r²SCAN predicts that an In atom (bonded to 5 O; 3.87 Å from the defect) at an O vacancy (charge +2; the missing O was bonded to 4 In; nearest metals In at 2.1 Å, In at 2.3 Å, In at 2.5 Å, In at 2.6 Å and In at 3.3 Å) in a-In-Zn-O (cation ratio In:Zn = 2:1) (remark: such values missed their lab check, which had only other elements; a learned potential made the glass) has a ¹¹⁵In quadrupole coupling C_Q (eQV_zz/h) of -189 MHz and an EFG tensor asymmetry of 0.41.
r²SCAN gives an In atom (bonded to 6 O; 3.36 Å from the defect) at an O vacancy holding two H (charge 0; as two H on metals; the missing O was bonded to 3 In and 1 Zn; nearest metals In at 2.2 Å, Zn at 2.2 Å, In at 2.3 Å, In at 2.5 Å and Ga at 3.2 Å) in amorphous In-Ga-Zn-O (In:Ga:Zn = 4:1:1) (remark: such values missed their lab check, which had only other elements; a learned potential made the glass) a ¹¹⁵In quadrupole coupling C_Q (eQV_zz/h) of 237 MHz and an EFG tensor asymmetry of 0.34.
HSE06 on r²SCAN geometries gives an In atom (bonded to 6 O; 3.98 Å from the defect) at an O vacancy (charge +2; the missing O was bonded to 2 In and 1 Zn; nearest metals In at 2.1 Å, Zn at 2.2 Å, In at 2.3 Å, Zn at 2.6 Å and Zn at 3.2 Å) in a-In-Zn-O (cation ratio In:Zn = 1:2) (remark: such values missed their lab check, which had only other elements; a learned potential made the glass) a ¹¹⁵In quadrupole coupling C_Q (eQV_zz/h) of -163 MHz.
r²SCAN predicts that an In atom (bonded to 5 O; to 6 O without the defect; 2.61 Å from the defect) at an O vacancy (charge +2; the missing O was bonded to 3 In and 1 Zn; nearest metals Zn at 2.0 Å, In at 2.2 Å, In at 2.6 Å, Zn at 2.8 Å and In at 3.2 Å) in amorphous In-Ga-Zn-O (In:Ga:Zn = 2:1:2) (remark: such values missed their lab check, which had only other elements; a learned potential made the glass) has a ¹¹⁵In quadrupole coupling C_Q (eQV_zz/h) of -251 MHz and an EFG tensor asymmetry of 0.89.
r²SCAN predicts that an In atom (bonded to 5 O; to 6 O without the defect; 3.79 Å from the defect) at an O vacancy (charge +2; the missing O was bonded to 1 In and 2 Zn; nearest metals Zn at 2.1 Å, Zn at 2.1 Å, In at 2.5 Å, In at 3.4 Å and Zn at 3.5 Å) in a-In-Zn-O (cation ratio In:Zn = 1:1) (remark: such values missed their lab check, which had only other elements; a learned potential made the glass) has a ¹¹⁵In quadrupole coupling C_Q (eQV_zz/h) of 180 MHz and an EFG tensor asymmetry of 0.78.
HSE06 on r²SCAN geometries predicts that an In atom (bonded to 5 O; to 6 O without the defect; 2.99 Å from the defect) at interstitial H (charge -1; as a hydroxyl; nearest metals In at 2.5 Å, In at 2.6 Å, In at 2.6 Å, In at 2.7 Å and In at 3.0 Å) in amorphous In2O3 (remark: such values missed their lab check, which had only other elements; a learned potential made the glass; it may ionize in a larger cell; metals trap two of the electrons, and in HSE06 such forms are almost never as stable as charge +1; includes a lasting rearrangement of the glass; the sign means little, as η is near 1) has a ¹¹⁵In quadrupole coupling C_Q (eQV_zz/h) of 204 MHz.
r²SCAN gives an In atom (bonded to 5 O; 3.97 Å from the defect) at an O vacancy holding one H (charge -1; as H on metal; the missing O was bonded to 1 In, 1 Ga and 2 Zn; nearest metals In at 2.0 Å, Zn at 2.0 Å, Zn at 2.1 Å, Ga at 2.2 Å and Zn at 3.4 Å) in amorphous In-Ga-Zn-O (In:Ga:Zn = 1:1:2) (remark: such values missed their lab check, which had only other elements; a learned potential made the glass; metals trap two of the electrons, and in HSE06 such forms are almost never as stable as charge +1; the sign means little, as η is near 1) a ¹¹⁵In quadrupole coupling C_Q (eQV_zz/h) of -161 MHz and an EFG tensor asymmetry of 0.99.
r²SCAN gives an In atom (bonded to 6 O; 3.87 Å from the defect) at interstitial H (charge -1; as a hydroxyl; nearest metals Ga at 2.4 Å, Ga at 2.4 Å, Zn at 2.6 Å, Ga at 3.2 Å and Ga at 3.3 Å) in amorphous InGaZnO4 (cooled at 3 K/ps) (remark: such values missed their lab check, which had only other elements; a learned potential made the glass; it may ionize in a larger cell; metals trap two of the electrons, and in HSE06 such forms are almost never as stable as charge +1) a ¹¹⁵In quadrupole coupling C_Q (eQV_zz/h) of -255 MHz and an EFG tensor asymmetry of 0.28.
LAK on r²SCAN geometries gives an In atom (bonded to 6 O; 3.83 Å from the defect) at interstitial H (charge -1; as H on metal; nearest metals In at 1.7 Å, Zn at 2.2 Å, Ga at 3.0 Å, In at 3.1 Å and In at 3.5 Å) in amorphous In-Ga-Zn oxide (In:Ga:Zn = 10:1:1) (remark: such values missed their lab check, which had only other elements; a learned potential made the glass; usually not the lowest form at this charge; includes a lasting rearrangement of the glass) a ¹¹⁵In quadrupole coupling C_Q (eQV_zz/h) of 245 MHz.
HSE06 on r²SCAN geometries predicts that an In atom (bonded to 7 O; 3.30 Å from the defect) at interstitial H (charge -1; as H on metal; nearest metals In at 1.7 Å, In at 2.0 Å, In at 3.0 Å, In at 3.3 Å and In at 3.4 Å) in a-In-Ga-O (cation ratio In:Ga = 3:1) (remark: such values missed their lab check, which had only other elements; a learned potential made the glass; usually not the lowest form at this charge) has a ¹¹⁵In quadrupole coupling C_Q (eQV_zz/h) of -185 MHz.
LAK on r²SCAN geometries predicts that an In atom (bonded to 5 O and 1 H; to 6 O without the defect; 1.89 Å from the defect) at interstitial H (charge -1; as H on metal; nearest metals In at 1.8 Å, In at 1.9 Å, In at 3.0 Å, In at 3.5 Å and Zn at 3.6 Å) in a-In-Zn-O (cation ratio In:Zn = 5:1) (remark: such values missed their lab check, which had only other elements; a learned potential made the glass; usually not the lowest form at this charge; the sign means little, as η is near 1) has a ¹¹⁵In quadrupole coupling C_Q (eQV_zz/h) of -198 MHz.
r²SCAN predicts that an In atom (bonded to 6 O; 3.99 Å from the defect) at an O vacancy (charge +2; the missing O was bonded to 4 In; nearest metals In at 2.3 Å, In at 2.3 Å, In at 2.5 Å, In at 2.7 Å and Ga at 3.8 Å) in a-In-Ga-O (cation ratio In:Ga = 2:1) (remark: such values missed their lab check, which had only other elements; a learned potential made the glass) has a ¹¹⁵In quadrupole coupling C_Q (eQV_zz/h) of -76 MHz and an EFG tensor asymmetry of 0.45.
HSE06 on r²SCAN geometries predicts that an In atom (bonded to 5 O at 2.11 to 2.17 Å) in amorphous In-Ga-Zn-O (In:Ga:Zn = 3:2:1) (melt-quench model no. 8, without defects) (remark: such values missed their lab check, which had only other elements; a learned potential made the glass) has a ¹¹⁵In quadrupole coupling C_Q (eQV_zz/h) of 220 MHz.
HSE06 on r²SCAN geometries gives an In atom (bonded to 5 O at 2.07 to 2.32 Å) in a-In-Zn-O (cation ratio In:Zn = 1:5) (melt-quench model no. 4, without defects) (remark: such values missed their lab check, which had only other elements; a learned potential made the glass) a ¹¹⁵In quadrupole coupling C_Q (eQV_zz/h) of -293 MHz.
LAK on r²SCAN geometries gives an In atom (with a share of the trapped electrons; neighbours O at 2.19, 2.22, 2.23, 2.37 and 2.49 Å; nearest metal Zn at 2.61 Å; 3.01 Å from the defect) at interstitial H (charge -1; as a hydroxyl; nearest metals Ga at 2.2 Å, Ga at 2.7 Å, Ga at 2.7 Å, Ga at 2.8 Å and In at 3.0 Å) in amorphous In-Ga-Zn oxide (In:Ga:Zn = 1:4:1) (remark: such values missed their lab check, which had only other elements; a learned potential made the glass; metals trap two of the electrons, and in HSE06 such forms are almost never as stable as charge +1; includes a lasting rearrangement of the glass) a ¹¹⁵In quadrupole coupling C_Q (eQV_zz/h) of -335 MHz and an EFG tensor asymmetry of 0.44.
r²SCAN predicts that an In atom (bonded to 5 O at 2.07 to 2.18 Å) in a-In-Ga-O (cation ratio In:Ga = 1:1) (melt-quench model no. 8, without defects) (remark: such values missed their lab check, which had only other elements; a learned potential made the glass) has a ¹¹⁵In quadrupole coupling C_Q (eQV_zz/h) of 137 MHz and an EFG tensor asymmetry of 0.80.